Simulation summary

We ran LDA on Ga1 N3 Sc2 [P-3m1, trigonal] and found that its C33 is 450.2 GPa, its C44 is 105.2 GPa, its isotropic Poisson ratio (VRH) is 0.266, its longitudinal wave velocity of the polycrystalline aggregate is 8.610 km/s, its v_t (polycrystal) is 4.863 km/s and its Debye temperature Θ_D from the average sound velocity is 738.3 K.
We ran PBEsol on Mg6WTeO12 [R-3] and found that its C33 is 209.8 GPa, its C44 is 76.20 GPa, its isotropic Poisson ratio (VRH) is 0.284, its longitudinal wave velocity of the polycrystalline aggregate is 6.798 km/s, its v_t (polycrystal) is 3.734 km/s and its Debye temperature Θ_D from the average sound velocity is 557.5 K.
We ran PBE+D3(BJ) on Sn1 Te4 Zr1 [P-3m1, trigonal] and found that its C33 is 45.74 GPa and its C44 is 7.98 GPa.
We ran GFN1-xTB (tight binding) on NbW2MoS8 [P3m1] and found that its C33 is 88.53 GPa and its C44 is 2.73 GPa.
We ran optB88-vdW on SiGe [P3m1] and found that its C33 is 159.4 GPa and its C44 is 50.15 GPa.
When Si3 Sn1 [P3m1, trigonal] (cell parameters taken from GeSi3) is calculated with LDA, the C33 is 246.1 GPa and the C44 is 36.61 GPa.
We ran PBE on Cu2InAlO4 [P-3m1] and found that its C33 is 407.3 GPa, its C44 is 25.45 GPa, its isotropic Poisson ratio (VRH) is 0.349, its longitudinal wave velocity of the polycrystalline aggregate is 5.944 km/s, its v_t (polycrystal) is 2.865 km/s and its Debye temperature Θ_D from the average sound velocity is 416.2 K.
When Ge1 Si6 Sn1 [R3m, rhombohedral] is calculated with PW91, the C33 is 156.2 GPa, the C44 is 47.31 GPa, the isotropic Poisson ratio (VRH) is 0.221, the Vickers hardness predicted by an empirical model is 7.799 GPa, the longitudinal wave velocity of the polycrystalline aggregate is 6.599 km/s and the v_t (polycrystal) is 3.950 km/s.
When Be1 Cd1 S1 Se1 [P3m1, trigonal] is calculated with PBE+D3(BJ), the C33 is 165.3 GPa, the C44 is 22.09 GPa, the isotropic Poisson ratio (VRH) is 0.324, the longitudinal wave velocity of the polycrystalline aggregate is 4.515 km/s, the v_t (polycrystal) is 2.304 km/s and the Debye temperature Θ_D from the average sound velocity is 280.9 K.
When Se1 Te7 Zr4 [P3m1, trigonal] is calculated with rVV10, the C33 is 41.93 GPa, the C44 is 5.39 GPa and the isotropic Poisson ratio (VRH) is 0.324.
When O6 Pb1 Sr2 Zr1 [P4/mmm, tetragonal] is calculated with WC, the C33 is 286.6 GPa, the C44 is 61.11 GPa, the isotropic Poisson ratio (VRH) is 0.269, the longitudinal wave velocity of the polycrystalline aggregate is 6.174 km/s, the v_t (polycrystal) is 3.472 km/s and the Debye temperature Θ_D from the average sound velocity is 468.8 K.
When ε-TaN [P-62m, hexagonal] is calculated with LDA, the C33 is 740.1 GPa and the C44 is 214.1 GPa.
When LiMgBi [P4/nmm] is calculated with r2SCAN, the C33 is 65.09 GPa and the C44 is 29.82 GPa.
We ran PBE on GaSc3O6 [R-3] and found that its C33 is 195.2 GPa, its C44 is 63.66 GPa, its isotropic Poisson ratio (VRH) is 0.278, its longitudinal wave velocity of the polycrystalline aggregate is 7.561 km/s, its v_t (polycrystal) is 4.195 km/s and its Debye temperature Θ_D from the average sound velocity is 608.3 K.
When CdI2-type MgBr2 is calculated with LDA, the C33 is 30.75 GPa, the C44 is 8.17 GPa and the isotropic Poisson ratio (VRH) is 0.261.
We ran PBEsol on TiSiC2 [P3m1] and found that its C33 is 361.3 GPa, its C44 is 45.40 GPa, its isotropic Poisson ratio (VRH) is 0.316, its longitudinal wave velocity of the polycrystalline aggregate is 9.127 km/s, its v_t (polycrystal) is 4.738 km/s and its Debye temperature Θ_D from the average sound velocity is 698.1 K.
When rhombohedral RbGeI3 [R3m] is calculated with LDA, the C33 is 18.55 GPa, the C44 is 8.81 GPa, the isotropic Poisson ratio (VRH) is 0.281, the longitudinal wave velocity of the polycrystalline aggregate is 2.508 km/s, the v_t (polycrystal) is 1.385 km/s and the Debye temperature Θ_D from the average sound velocity is 135.9 K.
We ran rVV10 on Cl6 Li2 Re1 [R-3, rhombohedral] (remark: not the ground state) and found that its C33 is 55.29 GPa, its C44 is 11.58 GPa, its highest spin moment of any atom is 1.772 Bohr magnetons and its isotropic Poisson ratio (VRH) is 0.300.
When Al8 Pd4 Th1 [I4/mmm, tetragonal] (cell parameters taken from ThCu4Al8) is calculated with r2SCAN, the C33 is 367.4 GPa, the C44 is 73.52 GPa, the isotropic Poisson ratio (VRH) is 0.282, the longitudinal wave velocity of the polycrystalline aggregate is 6.408 km/s, the v_t (polycrystal) is 3.529 km/s and the Debye temperature Θ_D from the average sound velocity is 470.4 K.
When S2 Sr1 [I4/mcm, tetragonal] is calculated with PBEsol, the C33 is 94.42 GPa, the C44 is 29.70 GPa, the isotropic Poisson ratio (VRH) is 0.260, the longitudinal wave velocity of the polycrystalline aggregate is 5.135 km/s, the v_t (polycrystal) is 2.923 km/s and the Debye temperature Θ_D from the average sound velocity is 339.6 K.
We ran LDA on β-MgCl2 [P-3m1, trigonal] and found that its C33 is 31.69 GPa, its C44 is 7.64 GPa and its isotropic Poisson ratio (VRH) is 0.264.
We ran r2SCAN on Cd1 La4 O1 S6 [P63mc, hexagonal] and found that its C33 is 132.3 GPa, its C44 is 28.33 GPa, its isotropic Poisson ratio (VRH) is 0.313, its longitudinal wave velocity of the polycrystalline aggregate is 4.653 km/s, its v_t (polycrystal) is 2.426 km/s and its Debye temperature Θ_D from the average sound velocity is 285.2 K.
We ran PBEsol on rutile HfO2 [P42/mnm, tetragonal] (remark: doubtful) and found that its C33 is 473.6 GPa.
We ran vdW-DF on As2 O6 Pb1 [P-31m, trigonal] and found that its C33 is 119.5 GPa, its C44 is 36.08 GPa, its isotropic Poisson ratio (VRH) is 0.291, its longitudinal wave velocity of the polycrystalline aggregate is 5.165 km/s, its v_t (polycrystal) is 2.801 km/s and its Debye temperature Θ_D from the average sound velocity is 385.8 K.